Simulation summary

With transition-state theory on optB88-vdW//r2SCAN+rVV10, we obtain for the reaction C2H5* → C2H4 + H* at a full inhibitor layer of iodoethane (bound by EtI → C2H5* + I*; 1.7 per nm²) on a-HfO2 slab with 6.7 surface OH per nm² (1.19 nm² cell) (remark: r2SCAN+rVV10 missed its lab check on layers' densities and losses; one patch of a glass that a learned potential made) a log10 of the net turnover frequency in s⁻¹ at 150 °C, neglecting competing reactions of -8.5, a log10 of the net turnover frequency in s⁻¹ at 250 °C, neglecting competing reactions of -4.4, a log10 of the net turnover frequency in s⁻¹ at 350 °C, neglecting competing reactions of -1.6 and a log10 of the net turnover frequency in s⁻¹ at 450 °C, neglecting competing reactions of 0.4.